Relaxed structures from a DFT study of Mg on Ga's site next to Zn on Ga's site in GaN (P63mc)

They can include metastable forms and reference structures, such as a clean host or a free molecule. Learned potentials proposed many of the starting structures, and made any amorphous part.

A periodic cell (Ga76MgN78Zn, charge -2), relaxed in HSE06:
156
Lattice="11.1438 -2.7574 5.1846 -1.592 -8.2721 10.3692 6.3679 -5.5148 -10.3692" pbc="T T T"
N 7.962 -6.513 -8.443
Ga 6.378 -7.34 -7.79
N 6.363 -7.353 -5.825
N 9.545 -7.357 -5.822
N 12.712 -7.353 -5.823
N 4.76 -4.602 -5.804
Ga 6.369 -9.184 -5.19
Ga 4.777 -6.433 -5.185
Ga 7.955 -6.421 -5.187
Ga 11.131 -6.432 -5.19
N 6.375 -9.19 -3.244
N 9.554 -9.194 -3.232
N 12.731 -9.194 -3.23
N 15.911 -9.194 -3.23
N 4.775 -6.439 -3.225
N 7.957 -6.445 -3.217
N 11.132 -6.435 -3.23
N 3.179 -3.678 -3.229
N 6.357 -3.673 -3.223
Ga 4.781 -10.101 -2.576
Ga 7.957 -10.112 -2.592
Ga 11.143 -10.112 -2.592
Ga 14.333 -10.106 -2.595
Ga 6.368 -7.36 -2.585
Ga 9.546 -7.356 -2.59
Ga 12.729 -7.351 -2.595
Ga 15.936 -7.333 -2.595
Ga 4.775 -4.597 -2.594
Ga 7.956 -4.596 -2.612
N 6.455 -12.916 -0.671
N 4.779 -10.019 -0.67
N 7.964 -10.105 -0.646
N 11.146 -10.11 -0.637
N 14.325 -10.112 -0.639
N 9.555 -7.353 -0.634
N 12.73 -7.354 -0.637
N 3.171 -7.334 -0.636
N 6.379 -7.337 -0.633
N 4.78 -4.601 -0.636
N 7.964 -4.591 -0.646
N 11.147 -4.597 -0.641
N 3.202 -1.86 -0.646
Mg 4.783 -11.953 0.003
Ga 7.964 -11.963 0.008
Ga 11.151 -11.951 0.007
Ga 14.331 -11.949 -0.001
Ga 3.201 -9.19 -0.002
Ga 6.358 -9.193 -0.003
Ga 9.545 -9.196 0.005
Ga 12.736 -9.191 0.001
Ga 4.777 -6.439 -0.001
Ga 7.963 -6.427 -0.002
Ga 11.143 -6.434 0.002
Ga 14.328 -6.436 0
Ga 3.189 -3.679 0.003
Ga 6.371 -3.677 -0.005
Ga 1.605 -0.913 0.007
N 8.031 -11.913 1.928
N 14.328 -11.946 1.944
N 9.552 -3.683 1.939
N 9.553 -14.708 1.952
N 4.71 -11.913 2.012
N 11.165 -11.949 1.958
N 3.173 -9.17 1.956
N 6.37 -9.188 1.958
N 9.56 -9.177 1.957
N 12.736 -9.189 1.956
N 1.586 -6.428 1.955
N 4.78 -6.436 1.956
N 7.961 -6.431 1.955
N 11.145 -6.43 1.954
N 3.195 -3.693 1.956
N 6.372 -3.676 1.953
Zn 6.353 -12.859 2.588
Ga 9.543 -12.858 2.585
Ga 12.746 -12.87 2.597
Ga 4.768 -10.137 2.589
Ga 7.959 -10.128 2.581
Ga 11.141 -10.112 2.59
Ga 14.327 -10.114 2.598
Ga 3.181 -7.35 2.589
Ga 6.37 -7.364 2.59
Ga 12.734 -7.35 2.596
Ga 9.553 -7.349 2.593
Ga 1.59 -4.587 2.586
Ga 4.781 -4.599 2.591
Ga 7.964 -4.593 2.595
Ga 11.145 -4.588 2.592
Ga 3.169 -1.833 2.583
Ga 6.365 -1.833 2.593
N 14.248 -15.67 4.513
N 9.555 -12.866 4.549
N 12.738 -12.867 4.55
N 1.592 -10.111 4.542
N 7.96 -10.109 4.548
N 11.142 -10.109 4.547
N 6.366 -7.357 4.548
N 9.551 -7.353 4.548
N 3.182 -7.348 4.544
N 12.731 -7.347 4.549
N 1.592 -4.593 4.54
N 4.775 -4.599 4.547
N 7.948 -4.614 4.547
N 11.139 -4.596 4.537
N 6.372 -12.871 4.639
N 4.772 -10.097 4.565
Ga 12.739 -14.722 5.181
Ga 4.783 -11.955 5.164
Ga 7.947 -11.956 5.182
Ga 11.146 -11.954 5.181
Ga 3.185 -9.191 5.183
Ga 6.365 -9.199 5.182
Ga 9.546 -9.194 5.18
Ga 12.73 -9.185 5.186
Ga 1.592 -6.429 5.181
Ga 4.776 -6.436 5.182
Ga 7.956 -6.439 5.185
Ga 11.14 -6.421 5.187
Ga 3.183 -3.673 5.181
Ga 6.368 -3.675 5.181
Ga 9.544 -3.664 5.179
N 12.709 -14.708 7.14
N 11.142 -11.947 7.139
N 3.179 -9.188 7.138
N 6.368 -9.192 7.143
N 9.549 -9.193 7.137
N 1.599 -6.429 7.124
N 4.778 -6.435 7.135
N 7.956 -6.437 7.14
N 11.132 -6.444 7.139
N 7.967 -11.943 7.153
Ga 9.552 -12.868 7.774
Ga 12.743 -12.872 7.766
Ga 1.589 -10.11 7.78
Ga 4.771 -10.112 7.774
Ga 7.96 -10.111 7.78
Ga 11.142 -10.11 7.774
Ga 0.014 -7.359 7.797
Ga 3.182 -7.351 7.78
Ga 6.367 -7.354 7.776
Ga 9.55 -7.356 7.776
N 4.781 -10.111 9.73
N 7.964 -10.106 9.733
N 11.143 -10.109 9.728
N 3.215 -7.355 9.723
N 6.376 -7.352 9.727
N 9.554 -7.355 9.73
Ga 11.147 -11.95 10.365
Ga 7.961 -11.948 10.362
Ga 3.182 -9.19 10.367
Ga 6.368 -9.19 10.368
Ga 9.554 -9.19 10.385
N 11.145 -11.955 12.308
N 6.364 -9.189 12.313
N 9.555 -9.193 12.33
Ga 7.952 -10.116 12.976

A periodic cell (Ga76MgN78Zn, charge -1, net moment 1 μB), relaxed in HSE06:
156
Lattice="11.1438 -2.7574 5.1846 -1.592 -8.2721 10.3692 6.3679 -5.5148 -10.3692" pbc="T T T"
N 7.962 -6.438 -8.412
Ga 6.37 -7.349 -7.778
N 12.715 -7.394 -5.854
N 6.371 -7.353 -5.823
N 9.558 -7.355 -5.823
N 4.774 -4.608 -5.79
Ga 6.371 -9.19 -5.186
Ga 4.777 -6.438 -5.175
Ga 7.966 -6.436 -5.183
Ga 11.163 -6.437 -5.189
N 6.374 -9.189 -3.24
N 9.553 -9.194 -3.231
N 12.735 -9.195 -3.231
N 15.918 -9.197 -3.228
N 4.778 -6.439 -3.223
N 7.964 -6.438 -3.23
N 11.149 -6.439 -3.233
N 3.182 -3.678 -3.227
N 6.37 -3.677 -3.231
Ga 4.771 -10.09 -2.579
Ga 7.957 -10.111 -2.591
Ga 11.146 -10.11 -2.594
Ga 14.327 -10.109 -2.592
Ga 6.371 -7.356 -2.587
Ga 9.558 -7.354 -2.595
Ga 12.751 -7.351 -2.586
Ga 15.921 -7.345 -2.572
Ga 4.777 -4.596 -2.597
Ga 7.962 -4.597 -2.601
N 6.406 -12.907 -0.661
N 4.769 -10.007 -0.668
N 7.957 -10.11 -0.638
N 11.144 -10.11 -0.64
N 14.328 -10.109 -0.639
N 9.555 -7.354 -0.639
N 12.73 -7.359 -0.624
N 3.181 -7.311 -0.636
N 6.382 -7.333 -0.637
N 4.782 -4.589 -0.641
N 7.964 -4.593 -0.649
N 11.15 -4.601 -0.646
N 3.19 -1.851 -0.638
Ga 7.945 -11.961 -0.006
Mg 4.764 -11.9 0.02
Ga 11.144 -11.948 -0.001
Ga 14.328 -11.946 -0.004
Ga 3.186 -9.164 -0.009
Ga 6.354 -9.181 -0.007
Ga 9.547 -9.195 -0.002
Ga 12.735 -9.193 0.004
Ga 4.782 -6.427 -0.004
Ga 7.966 -6.429 -0.003
Ga 11.145 -6.437 0.001
Ga 14.327 -6.435 -0.003
Ga 3.189 -3.679 -0.002
Ga 6.372 -3.675 -0.008
Ga 9.557 -3.684 -0.02
Ga 1.599 -0.912 -0.004
N 9.552 -14.706 1.947
N 11.14 -11.946 1.947
N 14.325 -11.94 1.936
N 6.371 -3.681 1.943
N 9.55 -3.697 1.925
N 4.769 -11.952 2.045
N 7.958 -11.953 1.955
N 3.184 -9.182 1.959
N 6.365 -9.192 1.956
N 9.549 -9.193 1.953
N 12.734 -9.193 1.957
N 1.59 -6.43 1.956
N 4.778 -6.432 1.954
N 7.96 -6.439 1.952
N 11.141 -6.437 1.956
N 3.187 -3.678 1.954
Ga 6.353 -12.863 2.598
Ga 9.552 -12.867 2.589
Ga 12.739 -12.857 2.603
Ga 4.769 -10.122 2.6
Ga 7.953 -10.115 2.587
Ga 11.142 -10.112 2.594
Ga 14.327 -10.112 2.6
Ga 3.184 -7.354 2.59
Ga 6.366 -7.359 2.589
Ga 9.55 -7.357 2.591
Ga 12.736 -7.354 2.592
Ga 1.594 -4.594 2.591
Ga 4.781 -4.596 2.591
Ga 7.959 -4.601 2.585
Ga 11.142 -4.597 2.588
Ga 3.187 -1.836 2.59
Ga 6.371 -1.84 2.589
N 14.27 -15.735 4.464
N 9.561 -12.868 4.546
N 12.745 -12.785 4.521
N 7.958 -10.113 4.546
N 11.134 -10.093 4.547
N 3.181 -7.352 4.547
N 6.363 -7.361 4.546
N 9.548 -7.354 4.547
N 12.734 -7.346 4.547
N 1.594 -4.594 4.543
N 4.774 -4.606 4.546
N 7.947 -4.623 4.541
N 11.146 -4.605 4.545
N 6.38 -12.874 4.563
N 1.593 -10.103 4.562
N 4.772 -10.104 4.565
Zn 12.7 -14.642 5.231
Ga 4.778 -11.952 5.176
Ga 7.968 -11.954 5.184
Ga 11.16 -11.94 5.179
Ga 3.182 -9.189 5.192
Ga 6.365 -9.198 5.186
Ga 9.546 -9.191 5.183
Ga 12.731 -9.183 5.184
Ga 1.592 -6.432 5.183
Ga 4.773 -6.439 5.183
Ga 7.952 -6.449 5.185
Ga 11.144 -6.438 5.185
Ga 3.188 -3.678 5.183
Ga 6.368 -3.679 5.182
Ga 9.538 -3.725 5.192
N 7.966 -11.949 7.141
N 11.148 -11.945 7.139
N 3.181 -9.189 7.146
N 6.37 -9.192 7.141
N 9.551 -9.19 7.138
N 1.592 -6.432 7.132
N 4.774 -6.436 7.137
N 7.959 -6.437 7.138
N 11.143 -6.435 7.139
N 12.739 -14.705 7.223
Ga 9.563 -12.872 7.769
Ga 12.744 -12.873 7.783
Ga 1.587 -10.111 7.779
Ga 4.774 -10.112 7.773
Ga 7.963 -10.111 7.776
Ga 11.145 -10.111 7.775
Ga 0.003 -7.359 7.792
Ga 3.179 -7.35 7.78
Ga 6.366 -7.353 7.774
Ga 9.552 -7.353 7.776
N 4.778 -10.108 9.726
N 7.963 -10.109 9.73
N 11.142 -10.108 9.731
N 3.191 -7.351 9.73
N 9.554 -7.351 9.728
N 6.369 -7.349 9.724
Ga 11.145 -11.949 10.369
Ga 3.182 -9.19 10.363
Ga 6.366 -9.186 10.359
Ga 9.554 -9.187 10.373
N 11.139 -11.954 12.318
N 6.361 -9.184 12.307
N 9.549 -9.188 12.328
Ga 7.945 -10.125 12.909

A periodic cell (Ga76MgN78Zn, net moment 2 μB), relaxed in HSE06:
156
Lattice="11.1438 -2.7574 5.1846 -1.592 -8.2721 10.3692 6.3679 -5.5148 -10.3692" pbc="T T T"
N 7.961 -6.44 -8.416
Ga 6.371 -7.354 -7.779
N 9.544 -7.356 -5.824
N 12.708 -7.356 -5.824
N 6.367 -7.349 -5.826
N 4.767 -4.601 -5.814
Ga 6.373 -9.185 -5.19
Ga 4.773 -6.434 -5.182
Ga 7.957 -6.43 -5.185
Ga 11.126 -6.429 -5.184
N 6.387 -9.172 -3.244
N 9.555 -9.19 -3.232
N 12.734 -9.192 -3.231
N 15.915 -9.201 -3.225
N 4.777 -6.435 -3.229
N 7.964 -6.428 -3.231
N 11.139 -6.434 -3.231
N 3.185 -3.681 -3.229
N 6.368 -3.678 -3.233
Ga 4.781 -10.076 -2.585
Ga 7.959 -10.11 -2.591
Ga 11.142 -10.112 -2.591
Ga 14.321 -10.115 -2.59
Ga 9.549 -7.352 -2.589
Ga 12.728 -7.355 -2.588
Ga 15.924 -7.352 -2.59
Ga 6.372 -7.344 -2.587
Ga 4.778 -4.597 -2.593
Ga 7.961 -4.591 -2.593
N 6.463 -12.923 -0.675
N 4.777 -10.005 -0.675
N 7.963 -10.11 -0.64
N 11.146 -10.107 -0.639
N 14.326 -10.108 -0.64
N 9.555 -7.351 -0.637
N 12.735 -7.352 -0.638
N 3.173 -7.331 -0.637
N 6.383 -7.33 -0.638
N 4.784 -4.597 -0.638
N 7.967 -4.588 -0.638
N 11.147 -4.597 -0.641
N 3.2 -1.86 -0.638
Mg 4.825 -11.919 -0.055
Ga 7.971 -11.96 -0.008
Ga 11.155 -11.944 0.005
Ga 14.329 -11.945 -0.002
Ga 3.195 -9.178 -0.008
Ga 6.362 -9.178 -0.009
Ga 9.549 -9.191 0
Ga 12.735 -9.189 0.002
Ga 4.779 -6.436 -0.004
Ga 7.967 -6.426 0.004
Ga 11.145 -6.434 0.004
Ga 14.327 -6.435 0.002
Ga 3.191 -3.685 0
Ga 6.372 -3.676 0.001
Ga 9.558 -3.678 0.012
Ga 1.61 -0.919 -0.006
N 14.322 -11.939 1.943
N 9.546 -14.706 1.953
N 4.761 -11.96 1.999
N 7.959 -11.951 1.952
N 11.138 -11.936 1.957
N 3.18 -9.188 1.952
N 6.364 -9.195 1.951
N 9.547 -9.191 1.953
N 12.735 -9.192 1.954
N 1.589 -6.434 1.956
N 4.776 -6.435 1.953
N 7.955 -6.443 1.956
N 11.15 -6.448 1.956
N 3.187 -3.681 1.956
N 6.371 -3.676 1.956
N 9.561 -3.735 1.957
Ga 6.352 -12.865 2.584
Ga 9.548 -12.865 2.59
Ga 12.732 -12.857 2.596
Ga 4.769 -10.129 2.583
Ga 7.954 -10.114 2.586
Ga 11.139 -10.103 2.592
Ga 14.326 -10.108 2.596
Ga 3.183 -7.356 2.588
Ga 6.363 -7.364 2.589
Ga 9.551 -7.355 2.591
Ga 12.739 -7.358 2.594
Ga 1.592 -4.597 2.59
Ga 4.777 -4.6 2.591
Ga 7.961 -4.604 2.593
Ga 11.148 -4.608 2.596
Ga 3.18 -1.841 2.591
Ga 6.366 -1.838 2.593
N 9.55 -12.866 4.547
N 1.594 -10.112 4.544
N 7.957 -10.11 4.544
N 11.14 -10.105 4.548
N 3.185 -7.354 4.543
N 6.362 -7.361 4.545
N 9.551 -7.355 4.548
N 12.737 -7.351 4.548
N 1.594 -4.594 4.542
N 4.774 -4.598 4.546
N 7.942 -4.619 4.546
N 14.225 -15.687 4.61
N 6.371 -12.869 4.55
N 12.731 -12.858 4.551
N 4.773 -10.109 4.55
N 11.149 -4.604 4.551
Ga 12.682 -14.688 5.194
Ga 4.773 -11.951 5.174
Ga 7.957 -11.947 5.183
Ga 11.14 -11.941 5.183
Ga 3.185 -9.193 5.184
Ga 6.363 -9.199 5.183
Ga 9.546 -9.193 5.183
Ga 12.731 -9.186 5.186
Ga 7.952 -6.452 5.184
Ga 1.596 -6.432 5.179
Ga 4.775 -6.437 5.182
Ga 11.147 -6.439 5.184
Ga 3.183 -3.676 5.184
Ga 6.363 -3.679 5.185
Ga 9.538 -3.732 5.194
N 12.725 -14.706 7.144
N 7.961 -11.945 7.14
N 11.141 -11.948 7.138
N 3.185 -9.192 7.14
N 6.368 -9.194 7.141
N 9.549 -9.191 7.14
N 1.612 -6.428 7.125
N 4.779 -6.433 7.135
N 7.957 -6.437 7.137
N 11.144 -6.436 7.139
Ga 9.55 -12.867 7.776
Ga 12.737 -12.863 7.774
Ga 1.594 -10.117 7.78
Ga 4.776 -10.114 7.775
Ga 7.96 -10.11 7.783
Ga 11.141 -10.111 7.773
Ga 0.026 -7.371 7.786
Ga 3.192 -7.357 7.782
Ga 6.367 -7.357 7.777
Ga 9.551 -7.353 7.774
N 4.783 -10.112 9.731
N 7.967 -10.105 9.743
N 11.149 -10.112 9.727
N 3.213 -7.355 9.731
N 6.375 -7.35 9.726
N 9.556 -7.345 9.725
Ga 11.146 -11.952 10.366
Ga 3.187 -9.191 10.367
Ga 6.368 -9.183 10.377
Ga 9.564 -9.18 10.372
N 11.148 -11.961 12.313
N 6.326 -9.152 12.322
N 9.634 -9.14 12.312
Zn 7.974 -10.112 12.88

A periodic cell (Ga76MgN78Zn, charge -1, net moment 1 μB), relaxed in HSE06:
156
Lattice="11.1438 -2.7574 5.1846 -1.592 -8.2721 10.3692 6.3679 -5.5148 -10.3692" pbc="T T T"
N 7.957 -6.439 -8.419
Ga 6.371 -7.353 -7.781
N 9.541 -7.356 -5.825
N 12.702 -7.357 -5.822
N 6.367 -7.348 -5.827
N 4.767 -4.602 -5.815
Ga 6.373 -9.186 -5.187
Ga 4.774 -6.436 -5.183
Ga 7.955 -6.43 -5.186
Ga 11.123 -6.431 -5.185
N 6.391 -9.167 -3.244
N 9.559 -9.187 -3.231
N 12.735 -9.191 -3.23
N 15.913 -9.203 -3.222
N 4.778 -6.434 -3.229
N 7.965 -6.424 -3.231
N 11.139 -6.431 -3.23
N 3.187 -3.679 -3.23
N 6.37 -3.677 -3.235
Ga 4.791 -10.089 -2.594
Ga 7.962 -10.111 -2.597
Ga 11.144 -10.112 -2.592
Ga 14.322 -10.116 -2.589
Ga 9.55 -7.351 -2.59
Ga 12.728 -7.354 -2.588
Ga 15.923 -7.351 -2.594
Ga 6.376 -7.346 -2.59
Ga 4.78 -4.596 -2.594
Ga 7.964 -4.589 -2.592
N 6.46 -12.92 -0.678
N 4.777 -10.007 -0.677
N 7.964 -10.11 -0.642
N 11.147 -10.109 -0.638
N 14.326 -10.11 -0.638
N 9.555 -7.35 -0.637
N 12.734 -7.353 -0.636
N 3.173 -7.332 -0.639
N 6.384 -7.33 -0.638
N 4.784 -4.598 -0.639
N 7.968 -4.587 -0.639
N 11.148 -4.596 -0.642
N 3.199 -1.859 -0.639
Mg 4.819 -11.925 -0.068
Ga 7.969 -11.964 -0.014
Ga 14.333 -11.95 0
Ga 11.157 -11.949 0.006
Ga 3.196 -9.183 -0.012
Ga 6.36 -9.181 -0.014
Ga 9.549 -9.193 -0.002
Ga 12.736 -9.191 0.002
Ga 4.779 -6.437 -0.006
Ga 7.966 -6.424 0.004
Ga 11.145 -6.431 0.005
Ga 14.327 -6.434 0.001
Ga 3.192 -3.683 -0.001
Ga 6.373 -3.675 0.002
Ga 9.56 -3.673 0.018
Ga 1.608 -0.915 -0.013
N 14.324 -11.942 1.944
N 6.363 -9.196 1.949
N 9.538 -14.707 1.953
N 4.758 -11.96 1.993
N 7.958 -11.951 1.95
N 11.138 -11.936 1.958
N 3.18 -9.189 1.951
N 9.548 -9.189 1.953
N 12.737 -9.191 1.954
N 1.591 -6.434 1.952
N 4.776 -6.436 1.951
N 7.953 -6.444 1.957
N 11.151 -6.446 1.957
N 3.186 -3.681 1.954
N 6.367 -3.678 1.957
N 9.556 -3.739 1.957
Ga 6.35 -12.864 2.577
Ga 9.548 -12.866 2.586
Ga 12.736 -12.866 2.593
Ga 4.769 -10.131 2.578
Ga 7.954 -10.114 2.582
Ga 11.14 -10.105 2.591
Ga 14.329 -10.113 2.594
Ga 3.185 -7.357 2.587
Ga 6.364 -7.364 2.587
Ga 9.551 -7.351 2.589
Ga 12.74 -7.355 2.592
Ga 1.594 -4.597 2.589
Ga 4.778 -4.598 2.59
Ga 7.965 -4.598 2.59
Ga 11.146 -4.596 2.592
Ga 3.177 -1.838 2.587
Ga 6.366 -1.832 2.589
N 6.371 -12.869 4.547
N 9.549 -12.866 4.546
N 1.595 -10.112 4.544
N 4.774 -10.11 4.548
N 7.959 -10.11 4.542
N 11.14 -10.105 4.546
N 3.188 -7.355 4.54
N 6.363 -7.363 4.544
N 9.552 -7.355 4.546
N 12.737 -7.351 4.547
N 1.595 -4.595 4.54
N 4.772 -4.6 4.546
N 7.939 -4.621 4.548
N 14.211 -15.69 4.613
N 12.73 -12.861 4.552
N 11.146 -4.602 4.55
Ga 12.678 -14.693 5.196
Ga 4.774 -11.951 5.172
Ga 7.957 -11.947 5.182
Ga 11.141 -11.943 5.182
Ga 3.186 -9.192 5.183
Ga 6.364 -9.199 5.183
Ga 9.547 -9.192 5.183
Ga 12.733 -9.186 5.184
Ga 7.951 -6.451 5.183
Ga 1.599 -6.434 5.182
Ga 4.776 -6.438 5.183
Ga 11.147 -6.435 5.182
Ga 3.182 -3.677 5.184
Ga 6.361 -3.68 5.184
Ga 9.534 -3.731 5.194
N 12.722 -14.704 7.149
N 7.962 -11.942 7.138
N 11.141 -11.947 7.136
N 3.189 -9.193 7.139
N 6.372 -9.195 7.139
N 9.552 -9.191 7.137
N 1.627 -6.429 7.125
N 4.788 -6.434 7.136
N 7.961 -6.439 7.137
N 11.146 -6.436 7.136
Ga 9.551 -12.865 7.777
Ga 12.737 -12.863 7.774
Ga 1.594 -10.11 7.778
Ga 4.779 -10.113 7.777
Ga 7.964 -10.108 7.79
Ga 11.145 -10.109 7.775
Ga 0.028 -7.353 7.775
Ga 3.196 -7.353 7.78
Ga 6.372 -7.358 7.779
Ga 9.555 -7.353 7.776
N 4.784 -10.112 9.731
N 7.972 -10.104 9.743
N 11.154 -10.112 9.722
N 3.216 -7.355 9.731
N 6.378 -7.352 9.728
N 9.559 -7.344 9.723
Ga 11.147 -11.949 10.367
Ga 3.188 -9.193 10.367
Ga 6.372 -9.189 10.387
Ga 9.573 -9.18 10.387
N 11.151 -11.959 12.312
N 6.315 -9.158 12.327
N 9.638 -9.143 12.312
Zn 7.996 -10.09 12.88

A periodic cell (Ga76MgN78Zn, charge -2), relaxed in HSE06:
156
Lattice="11.1438 -2.7574 5.1846 -1.592 -8.2721 10.3692 6.3679 -5.5148 -10.3692" pbc="T T T"
N 7.961 -6.437 -8.416
Ga 6.363 -7.344 -7.786
N 6.361 -7.353 -5.826
N 9.53 -7.354 -5.823
N 12.655 -7.389 -5.849
N 4.773 -4.606 -5.795
Ga 6.369 -9.189 -5.188
Ga 4.772 -6.435 -5.181
Ga 7.953 -6.435 -5.185
Ga 11.147 -6.444 -5.193
N 6.376 -9.187 -3.241
N 9.552 -9.191 -3.232
N 12.732 -9.193 -3.232
N 15.917 -9.196 -3.23
N 4.776 -6.439 -3.225
N 7.958 -6.435 -3.228
N 11.138 -6.435 -3.23
N 3.182 -3.677 -3.231
N 6.369 -3.675 -3.233
Ga 4.774 -10.101 -2.576
Ga 7.958 -10.111 -2.592
Ga 11.148 -10.108 -2.597
Ga 14.33 -10.102 -2.601
Ga 6.368 -7.356 -2.587
Ga 9.554 -7.351 -2.594
Ga 12.749 -7.345 -2.596
Ga 15.919 -7.34 -2.594
Ga 4.776 -4.596 -2.599
Ga 7.96 -4.594 -2.6
N 6.455 -12.908 -0.664
N 4.779 -10.014 -0.667
N 7.965 -10.107 -0.638
N 11.145 -10.109 -0.64
N 14.324 -10.109 -0.642
N 9.553 -7.351 -0.637
N 12.725 -7.358 -0.625
N 3.183 -7.319 -0.635
N 6.384 -7.332 -0.636
N 4.784 -4.592 -0.643
N 7.965 -4.59 -0.648
N 11.147 -4.596 -0.646
N 3.196 -1.856 -0.64
Mg 4.763 -11.951 -0.014
Ga 7.962 -11.962 -0.006
Ga 11.154 -11.948 0.001
Ga 14.331 -11.946 -0.003
Ga 6.354 -9.187 -0.008
Ga 9.55 -9.193 -0.001
Ga 12.735 -9.191 0.002
Ga 4.78 -6.431 -0.004
Ga 7.966 -6.425 0
Ga 11.145 -6.433 0.002
Ga 14.326 -6.434 -0.012
Ga 3.189 -3.681 -0.003
Ga 6.373 -3.673 -0.003
Ga 1.598 -0.909 -0.012
N 9.547 -14.704 1.943
N 11.142 -11.945 1.947
N 14.328 -11.943 1.936
N 6.37 -3.679 1.944
N 9.551 -3.691 1.93
N 4.777 -11.949 2.042
N 7.965 -11.949 1.957
N 3.184 -9.185 1.957
N 6.369 -9.188 1.956
N 9.552 -9.19 1.954
N 12.734 -9.193 1.957
N 1.59 -6.431 1.954
N 4.777 -6.432 1.954
N 7.96 -6.434 1.954
N 11.142 -6.435 1.956
N 3.187 -3.678 1.953
Ga 6.353 -12.86 2.592
Ga 9.554 -12.868 2.591
Ga 12.741 -12.868 2.61
Ga 4.77 -10.126 2.59
Ga 7.955 -10.114 2.586
Ga 11.143 -10.115 2.596
Ga 14.327 -10.117 2.601
Ga 3.184 -7.358 2.587
Ga 6.368 -7.356 2.589
Ga 9.55 -7.352 2.593
Ga 12.735 -7.353 2.592
Ga 1.594 -4.594 2.589
Ga 4.782 -4.593 2.594
Ga 7.963 -4.59 2.596
Ga 11.138 -4.59 2.598
Ga 3.183 -1.833 2.591
Ga 6.369 -1.834 2.61
N 14.313 -15.704 4.494
N 9.552 -12.866 4.546
N 12.738 -12.788 4.522
N 7.956 -10.111 4.546
N 11.132 -10.096 4.548
N 3.181 -7.353 4.544
N 6.364 -7.36 4.546
N 9.548 -7.353 4.547
N 12.735 -7.352 4.547
N 1.591 -4.595 4.542
N 4.767 -4.611 4.546
N 7.945 -4.618 4.545
N 11.151 -4.613 4.547
N 6.377 -12.872 4.562
N 1.591 -10.101 4.558
N 4.772 -10.101 4.562
Zn 12.746 -14.715 5.184
Ga 4.774 -11.951 5.169
Ga 7.966 -11.953 5.182
Ga 11.162 -11.954 5.176
Ga 14.329 -11.945 5.17
Ga 3.18 -9.19 5.188
Ga 6.363 -9.195 5.183
Ga 9.547 -9.19 5.182
Ga 12.732 -9.19 5.181
Ga 1.591 -6.433 5.181
Ga 4.772 -6.437 5.181
Ga 7.954 -6.434 5.182
Ga 11.144 -6.431 5.182
Ga 3.186 -3.675 5.179
Ga 6.367 -3.661 5.173
Ga 9.544 -3.655 5.167
N 7.963 -11.946 7.139
N 11.143 -11.944 7.138
N 3.181 -9.189 7.144
N 6.369 -9.191 7.139
N 9.55 -9.189 7.137
N 1.598 -6.43 7.128
N 4.777 -6.435 7.136
N 7.959 -6.436 7.138
N 11.144 -6.436 7.138
N 12.732 -14.706 7.224
Ga 9.559 -12.871 7.769
Ga 12.741 -12.882 7.77
Ga 1.586 -10.11 7.779
Ga 4.775 -10.11 7.774
Ga 7.962 -10.109 7.777
Ga 11.144 -10.113 7.774
Ga 0.003 -7.354 7.796
Ga 6.369 -7.352 7.775
Ga 9.553 -7.351 7.774
Ga 3.182 -7.349 7.78
N 4.781 -10.109 9.724
N 7.964 -10.107 9.726
N 11.142 -10.107 9.727
N 3.211 -7.351 9.728
N 6.376 -7.351 9.723
N 9.555 -7.352 9.725
Ga 7.965 -11.947 10.363
Ga 11.144 -11.947 10.369
Ga 3.184 -9.19 10.364
Ga 6.37 -9.188 10.374
Ga 9.553 -9.188 10.381
N 11.14 -11.953 12.316
N 6.362 -9.186 12.309
N 9.556 -9.186 12.32
Ga 7.951 -10.119 12.992
